DFT results

We ran LDA on Ga4 N1 P2 Sb1 (Pm, monoclinic) and found that its electronic density of states near the Fermi level (within about 0.2 eV) is 0.156 states/eV per atom.
When Ca8 Co1 (Fm-3m, cubic) (under uniaxial strain of -1.5% in the [110] direction) is calculated with HSE06 (remark: doubtful), the electronic density of states near the Fermi level (within about 0.2 eV) is 0.589 states/eV per atom.
We ran PBEsol on Ca2 Hf1 Ir4 Nb3 (C222, orthorhombic) (under an applied pressure of 4 GPa) and found that its electronic density of states near the Fermi level (within about 0.2 eV) is 0.376 states/eV per atom.
When EuCo4As3 (P4/mmm) is calculated with PBEsol, the electronic density of states near the Fermi level (within about 0.2 eV) is 0.675 states/eV per atom, the spin polarisation near the Fermi level is 19.74 % and the highest spin moment of any atom is 6.732 μ_B.
We ran PBEsol on Ag1 Au2 Pb1 (Cmc2_1, orthorhombic) (ε_biax = -2.25% in the (100) plane) (remark: doubtful) and found that its electronic density of states near the Fermi level (within about 0.2 eV) is 0.398 states/eV per atom and its energy relative to the unstrained structure is 1.309 meV/atom.
When Al2 Hf2 Ni3 Pd1 (P3m1, trigonal) is calculated with LAK, the electronic density of states near the Fermi level (within about 0.2 eV) is 0.542 states/eV per atom.
We ran PBEsol on Co2Ti3Al3 (P4/mmm) and found that its electronic density of states near the Fermi level (within about 0.2 eV) is 0.704 states/eV per atom.
We ran r2SCAN on Ge2 Hf3 (P4/mbm, tetragonal) (under an applied pressure of 7.5 GPa) and found that its electronic density of states near the Fermi level (within about 0.2 eV) is 0.603 states/eV per atom.
We ran PBEsol on Pb2ZnReO6 (I4/m) and found that its electronic density of states near the Fermi level (within about 0.2 eV) is 0.429 states/eV per atom, its spin polarisation near the Fermi level is 23.64 % and its highest spin moment of any atom is 0.206 μ_B.
When Ta2GaC MAX phase (P6_3/mmc, hexagonal) (under uniaxial strain of +2.25% in the [1-100] direction) is calculated with PBEsol, the electronic density of states near the Fermi level (within about 0.2 eV) is 0.396 states/eV per atom, the energy relative to the unstrained structure is 5.469 meV/atom and the uniaxial normal stress (compression negative) is 5.586 GPa.
When ZrCo5 (P6/mmm) is calculated with HSE06, the electronic density of states near the Fermi level (within about 0.2 eV) is 0.447 states/eV per atom, the spin polarisation near the Fermi level is -14.95 % and the highest spin moment of any atom is 1.997 μ_B.
We ran r2SCAN on Ru1 Ta2 (C2/m, monoclinic) (under uniaxial strain of -1.2% in the [100] direction) and found that its electronic density of states near the Fermi level (within about 0.2 eV) is 0.655 states/eV per atom, its energy relative to the unstrained structure is 1.502 meV/atom and its uniaxial normal stress (compression negative) is -2.363 GPa.